Computed values

orthorhombic thallium indium fluoride (TlInF₂) (Amm2, orthorhombic) was studied in GGA-PBEsol, where its electron effective mass m* equals 0.43 m₀.